Task: estimate the AM05 result for SrYSi in P4/nmm (on the lattice of SrYGa).
Answer: DOS within ~0.2 eV of EF 0.967 states/eV per atom

Q: What does TPSS give for Nb2MoAu in P4/mmm?
A: The DOS within ~0.2 eV of EF is 0.894 states/eV per atom and the average vF is 3.598 10⁵ m/s.

Q: What does HSE03 give for CuAuSn in R-3m (on the lattice of CuInSn)?
A: The DOS within ~0.2 eV of EF is 0.317 states/eV per atom.

Q: What does HISS give for WCo2Cu in I4/mmm (remark: doubtful: a missing or small moment may come from starting with too little spin, or none)?
A: The DOS within ~0.2 eV of EF is 0.363 states/eV per atom.

Q: What does r2SCAN-L give for NbGe in P2_13?
A: The DOS within ~0.2 eV of EF is 0.444 states/eV per atom.

Q: What does DFT (PBEsol) give for WPt5 in P-62m (+3% uniaxial strain along [1-100])?
A: The DOS within ~0.2 eV of EF is 1.070 states/eV per atom, the energy relative to the unstrained structure is 10.51 meV/atom and the uniaxial normal stress (compression negative) is 6.926 GPa.

Task: estimate the optB86b-vdW result for CaCu2GaGe in I4mm.
Answer: DOS within ~0.2 eV of EF 0.417 states/eV per atom

Q: What does r2SCAN-L give for InAl3N2As2 in P3m1?
A: The DOS within ~0.2 eV of EF is 0.085 states/eV per atom.